Simulation summary

[RPBE] Na₂In₂S₃ in C2/m, monoclinic, under biaxial strain of +1.6% in the (010) plane, other dimensions fixed: calculated electronic band gap = 1.51 eV